Calculated properties

Within HSE06-D3//r²SCAN+rVV10, dicobalt hexacarbonyl tert-butylacetylene adsorbed on α-quartz SiO2(0001) with 9.7 geminal silanols per nm² (coverage 0.70 per nm², intact) (remark: the same calculation in r2SCAN+rVV10 missed its lab check) is found to have an adsorbate binding energy Eb (more negative = stronger binding) of -0.78 eV.

Within RPA@PBEsol//r²SCAN+rVV10, HfCl4 on OH-terminated Si(111), all top-layer Si dangling bonds capped by OH (coverage 0.87 per nm², intact) (remark: not checked against measurements; an idealized termination) is found to have an adsorbate binding energy Eb (more negative = stronger binding) of -0.84 eV.

Within RPA+rSE@PBEsol//r²SCAN+rVV10, MoO2Cl2/hydroxylated m-HfO2(-111), OH density 2.3 nm⁻² terminal and 2.3 nm⁻² bridging (coverage 0.76 per nm², intact) (remark: not checked against measurements) is found to have an adsorbate binding energy Eb (more negative = stronger binding) of -2.51 eV.

Within RPBE, atomic O adsorbed on TiN(111), with a full layer of F in the places of the next N (coverage 1.08 per nm²) (remark: not checked against measurements; an idealized termination; a bond of the surface opens) is found to have an adsorbate binding energy Eb (more negative = stronger binding) of -5.30 eV and an adsorption energy using one-half the total energy of free O2 as the zero of -2.40 eV.

Within rev-vdW-DF2//r²SCAN+rVV10, BuPO3H2 adsorbed on amorphous Al2O3 with 7.2 OH per nm² (coverage 0.45 per nm², intact) (remark: not checked against measurements; one small patch, and a learned potential made the glass; the surface is metastable, as it has a lower form) is found to have an adsorbate binding energy Eb (more negative = stronger binding) of -2.39 eV.

CHCCCH adsorbed on the Mo(321) surface was studied in rev-vdW-DF2 (remark: this method missed its lab check), where its adsorption energy ΔE_ads (exothermic negative) equals -5.70 eV and its formation energy relative to CH4(g) and H2(g) equals 3.16 eV.

Within RPA+rSE@PBEsol//r²SCAN+rVV10, SiH4 on β-Si3N4(0001) with 6.0 Si-H and 6.0 NH per nm² (coverage 0.67 per nm², intact) (remark: not checked against measurements) is found to have an adsorbate binding energy Eb (more negative = stronger binding) of -0.21 eV.

cyclo[CH2CH2CH2CH2CHCH] adsorbed on Si/Ti-terminated C54-TiSi2(131) (axes a < b < c) was studied in r²SCAN+rVV10//rev-vdW-DF2 (remark: the same calculation in rev-vdW-DF2 missed its lab check), where its adsorption energy ΔE_ads (exothermic negative) equals -1.28 eV and its formation energy relative to CH4(g) and H2(g) equals 4.63 eV.